Calculated properties

Q: What does r2SCAN give for Y3S4 (P63/m)?
A: The theoretical density is 3.28 g/cm3, the decomposition energy (negative if stable) is 105 meV/atom, the cohesive energy (E_coh) is 5.74 eV per atom and the DOS at EF is 0.58 per eV per atom.